* RuWO5 (Pmma), V_O^{0} defect (next to 2 Ru), 28 atoms per supercell, pure elements as reference: MS0 (remark: doubtful: it includes the strain energy of another functional's geometry) defect formation enthalpy ΔHf 3.7 eV